Task: estimate the r2SCAN with HSE06 band edges result for Al substituting for Sn (Al_{Sn}) in rutile tin(IV) oxide (P4₂/mnm) (remark: may be too deep; the host's gap may be too narrow; the carriers probably lie mostly on the host's atoms; this method missed its lab check).
Answer: transition level above valence band (0/-1) 1.13 eV and transition level below conduction band (0/-1) 1.72 eV

Task: estimate the dielectric-dependent range-separated hybrid r2SCAN result for yttrium atom replacing molybdenum in a free-standing 2H-MoSe₂ monolayer (remark: such values missed their lab check).
Answer: transition level above valence band (+1/0) 0.15 eV, transition level below conduction band (+1/0) 2.29 eV, transition level relative to the vacuum level (+1/0) -5.84 eV, transition level above valence band (0/-1) 1.17 eV, transition level below conduction band (0/-1) 1.27 eV and transition level relative to the vacuum level (0/-1) -4.82 eV

Task: estimate the DD-RSH-CAM result for Pb substituting for In (Pb_{In}) in ordered In₀.₁₂₅Al₀.₈₇₅N (Cm) (an ordered alloy) (remark: spin-orbit coupling matters here, and is left out; a charge may not be stable; this method missed its lab check).
Answer: transition level above valence band (+1/0) 4.10 eV, transition level below conduction band (+1/0) 1.13 eV, transition level above valence band (0/-1) 4.28 eV and transition level below conduction band (0/-1) 0.94 eV

Q: What does DD-RSH-CAM give for B substituting for Ti (B_{Ti}) in tetragonal perovskite barium titanium oxide (remark: the perfect host is probably unstable at 0 K; this method missed its lab check)?
A: The transition level above valence band (+3/+2) is 0.77 eV and the transition level below conduction band (+3/+2) is 3.59 eV.

Q: What does DD-PBE0 on r2SCAN geometries give for an excess In atom dissolved in methylated organosilicate (SiCOH), one –CH3 per Si (mean over cells' lowest sites) (remark: not checked against measurements; the glass is a bond-switching model)?
A: The transition level above valence band (+2/+1) is 1.50 eV and the transition level above valence band (+1/0) is 6.26 eV.

Task: estimate the DD-RSH-CAM result for N on O's site in monoclinic HfO2 (P21/c) (on the 4e site with 3 Hf + 1 O neighbours at a mean 2.19 Å) (remark: a charge may not be stable; this method missed its lab check).
Answer: transition level above valence band (+1/0) 2.40 eV and transition level below conduction band (+1/0) 4.38 eV

Task: estimate the r2SCAN meta-GGA result for an O self-interstitial (Oᵢ) in cubic indium sesquioxide (net spin 1 μB at charge +1 and 0 μB at charge 0) (remark: this method missed its lab check).
Answer: transition level above valence band (+1/0) 0.32 eV and transition level below conduction band (+1/0) 1.35 eV

Task: estimate the dielectric-dependent range-separated hybrid r2SCAN result for a vacancy of Mo beside O on S's site in free-standing monolayer 2H-MoS2 (remark: such values missed their lab check).
Answer: transition level above valence band (+1/0) 0.21 eV, transition level below conduction band (+1/0) 2.54 eV, transition level relative to the vacuum level (+1/0) -6.45 eV, transition level above valence band (0/-1) 1.48 eV, transition level below conduction band (0/-1) 1.27 eV and transition level relative to the vacuum level (0/-1) -5.18 eV

Q: What does r2SCAN+rVV10 with spin–orbit coupling give for Nb on W's site beside N on S's site in free-standing monolayer 2H-WS2 (remark: such values missed their lab check)?
A: The transition level above valence band (0/-1) is 0.66 eV, the transition level below conduction band (0/-1) is 1.05 eV, the transition level relative to the vacuum level (0/-1) is -5.06 eV, the transition level above valence band (-1/-2) is 1.75 eV, the transition level below conduction band (-1/-2) is -0.04 eV and the transition level relative to the vacuum level (-1/-2) is -3.98 eV.

Q: What does HSE06 hybrid DFT give for Al on Zr's site next to a vacancy of O in HfZrO4 (Pc) (an ordered alloy, in its lowest form at each charge) (remark: its two charges lie on unlike sites or axes; not checked against measurements)?
A: The transition level above valence band (+1/0) is 4.09 eV, the pressure coefficient of the transition level's height above the valence band (+1/0) is -43 meV/GPa and the pressure coefficient of the transition level's depth below the conduction band (+1/0) is 54 meV/GPa.

Task: estimate the G0W0@r2SCAN + r2SCAN relaxation energies result for Bi substituting for Sn (Bi_{Sn}) in dizinc stannate (Zn₂SnO₄) (P4₁22) (remark: spin-orbit coupling matters here, and is left out; the host's gap may be too narrow; not converged with the cell's size; not checked against measurements).
Answer: transition level above valence band (+1/0) 2.63 eV and transition level above valence band (0/-1) 2.86 eV

Task: estimate the rev-vdW-DF2 result for free-standing single layer of 1T-PtSe₂ with one adsorbed chlorine atom (remark: such values missed their lab check).
Answer: transition level above valence band (+1/0) 0.23 eV, transition level below conduction band (+1/0) 1.07 eV, transition level relative to the vacuum level (+1/0) -5.63 eV, transition level above valence band (0/-1) 0.74 eV, transition level below conduction band (0/-1) 0.56 eV and transition level relative to the vacuum level (0/-1) -5.12 eV

Q: What does r2SCAN meta-GGA give for a P–vacancy defect pair (P_{N}–V_{N}) in wurtzite gallium mononitride (in its lowest form at each charge) (remark: its two charges lie on unlike sites or axes; not checked against measurements)?
A: The transition level above valence band (+1/0) is 2.12 eV, the pressure coefficient of the transition level's height above the valence band (+1/0) is -9 meV/GPa and the pressure coefficient of the transition level's depth below the conduction band (+1/0) is 45 meV/GPa.

Q: What does rev-vdW-DF2 give for copper atom replacing tungsten in a free-standing 2H-WSe₂ monolayer (remark: such values missed their lab check)?
A: The transition level above valence band (+1/0) is 0.02 eV, the transition level below conduction band (+1/0) is 1.58 eV, the transition level relative to the vacuum level (+1/0) is -5.29 eV, the transition level above valence band (0/-1) is 1.02 eV, the transition level below conduction band (0/-1) is 0.58 eV and the transition level relative to the vacuum level (0/-1) is -4.30 eV.

Q: What does HSE06 on r2SCAN geometries give for a single Co atom inserted into an amorphous SiN:H network with 20 at.% H (mean over cells' lowest sites) (remark: not checked against measurements; the glass is a bond-switching model; this method may prefer other sites)?
A: The transition level above valence band (0/-1) is 2.99 eV.

Task: estimate the dielectric-dependent range-separated hybrid r2SCAN result for C_S in free-standing monolayer 1T-SnS₂ (remark: such values missed their lab check).
Answer: transition level above valence band (0/-1) 2.19 eV, transition level below conduction band (0/-1) 1.39 eV and transition level relative to the vacuum level (0/-1) -5.83 eV

Task: estimate the HSE06 hybrid DFT result for Bi on Zr's site in monoclinic ZrO2 (P21/c) (in its lowest form at each charge) (remark: not checked against measurements).
Answer: transition level above valence band (+1/-1) 2.02 eV, pressure coefficient of the transition level's height above the valence band (+1/-1) 26 meV/GPa and pressure coefficient of the transition level's depth below the conduction band (+1/-1) -29 meV/GPa

Q: What does G0W0@r2SCAN + r2SCAN relaxation energies give for As substituting for Be (As_{Be}) in wurtzite beryllium monoxide (remark: the host's gap may be too narrow; not converged with the cell's size; not checked against measurements)?
A: The transition level above valence band (+1/0) is 6.09 eV and the transition level above valence band (0/-1) is 6.85 eV.

Q: What does HSE06 hybrid DFT give for an adatom of Sb on free-standing monolayer 1T-ZrSe2 (remark: such values missed their lab check)?
A: The transition level above valence band (+2/+1) is 0.23 eV, the transition level below conduction band (+2/+1) is 0.98 eV, the transition level relative to the vacuum level (+2/+1) is -5.95 eV, the transition level above valence band (+1/0) is 0.94 eV, the transition level below conduction band (+1/0) is 0.27 eV and the transition level relative to the vacuum level (+1/0) is -5.24 eV.

Q: What does r2SCAN meta-GGA give for an O–O defect pair (Oᵢ–Oᵢ) in indium gallium zinc oxide (InGaZnO₄) (P2/m) (with its cations ordered, in its lowest form at each charge) (remark: the pair may not be bound; not checked against measurements)?
A: The transition level above valence band (0/-2) is 1.43 eV, the pressure coefficient of the transition level's height above the valence band (0/-2) is -13 meV/GPa and the pressure coefficient of the transition level's depth below the conduction band (0/-2) is 33 meV/GPa.

Q: What does HISS give for the Ta interstitial (Taᵢ) in 4H-carborundum (net spin 1 μB at charge +2 and 0 μB at charge +1) (remark: this method missed its lab check)?
A: The transition level above valence band (+2/+1) is 2.03 eV and the transition level below conduction band (+2/+1) is 1.65 eV.

Q: What does HISS give for Pb substituting for Si (Pb_{Si}) in beta-trisilicon tetranitride (P6₃/m) (net spin 0 μB at charge 0 and 1 μB at charge -1) (remark: one charge is never the lowest (negative U); this method missed its lab check)?
A: The transition level above valence band (0/-1) is 4.66 eV and the transition level below conduction band (0/-1) is 1.96 eV.

Task: estimate the HSE06 hybrid DFT result for Al substituting for Ge (Al_{Ge}) in alpha-quartz germanium oxide (remark: not converged with the cell's size; the host's gap may be too narrow; not checked against measurements).
Answer: transition level above valence band (+3/0) 1.43 eV and transition level below conduction band (+3/0) 4.43 eV

Task: estimate the HSE06 hybrid DFT result for interstitial O in a non-crystalline In-Ga-Zn mixed oxide (In:Ga:Zn = 2:3:1 by moles of metal) (at a site where it rests at charge 0 as a peroxide ion, with O bonded to In at 2.13 Å, In at 2.19 Å, and O bonded to Ga at 2.00 Å, Zn at 2.01 Å) (remark: a learned potential made the glass; not checked against measurements, and a related check on crystals missed; one site in one model).
Answer: transition level above valence band (0/-2) 1.83 eV

Task: estimate the G0W0@r2SCAN + r2SCAN relaxation energies result for the Pd interstitial (Pdᵢ) in cubic yttrium(III) oxide (Ia3̄) (remark: a lower state may be missing; less sure for a partly filled d or f shell; a charge may not be stable; the carriers may be the host's own; the host's gap may be too narrow; not converged with the cell's size; not checked against measurements).
Answer: transition level above valence band (-2/-3) 6.19 eV

Task: estimate the HSE06 hybrid DFT result for a Ge-vacancy complex (Ge_{Si}–V_{Si}) in diamond cubic elemental silicon (Fd3̄m) (net spin 0 μB at charge +2 and 1 μB at charge +1).
Answer: transition level above valence band (+2/+1) 0.08 eV and transition level below conduction band (+2/+1) 1.06 eV

Q: What does r2SCAN+rVV10 with spin–orbit coupling give for a vacancy of S in free-standing monolayer MoSSe (Janus 2H) (remark: such values missed their lab check)?
A: The transition level above valence band (+1/0) is -0.19 eV, the transition level below conduction band (+1/0) is 1.79 eV, the transition level relative to the vacuum level (+1/0) is -6.00 eV, the transition level above valence band (0/-1) is 1.45 eV, the transition level below conduction band (0/-1) is 0.15 eV and the transition level relative to the vacuum level (0/-1) is -4.36 eV.

Q: What does r2SCAN+rVV10 with HSE06 band edges give for C substituting for N (C_{N}) in h-boron nitride (P6₃/mmc) (remark: the host's gap may be too narrow; this method missed its lab check)?
A: The transition level above valence band (0/-1) is 2.56 eV and the transition level below conduction band (0/-1) is 2.96 eV.

Q: What does dielectric-dependent range-separated hybrid r2SCAN give for Ta on Hf's site in free-standing monolayer 1T-HfS2 (remark: depends on the cell's size; a charge is only barely stable; such values missed their lab check)?
A: The transition level above valence band (-1/-2) is 3.00 eV, the transition level below conduction band (-1/-2) is 0.05 eV and the transition level relative to the vacuum level (-1/-2) is -4.49 eV.

Q: What does HSE06 hybrid DFT give for an adsorbed Cl adatom on a free-standing single puckered layer of SnS (remark: such values missed their lab check)?
A: The transition level above valence band (+1/-1) is 0.90 eV, the transition level below conduction band (+1/-1) is 1.33 eV and the transition level relative to the vacuum level (+1/-1) is -4.31 eV.

Q: What does r2SCAN meta-GGA give for a H–O defect pair (Hᵢ–Oᵢ) in alpha-quartz silicon(IV) oxide (P3₂21) (net spin 1 μB at charge 0 and 0 μB at charge -1, in a metastable form at charge -1) (remark: this method missed its lab check)?
A: The transition level above valence band (0/-1) is 2.19 eV and the transition level below conduction band (0/-1) is 4.41 eV.

Q: What does HSE06 hybrid DFT give for interstitial Zn in rutile TiO2 (P42/mnm) (remark: a lower state may be missing; the host's gap is unsure; this method missed its lab check)?
A: The transition level above valence band (+2/+1) is 3.25 eV and the transition level below conduction band (+2/+1) is 0.15 eV.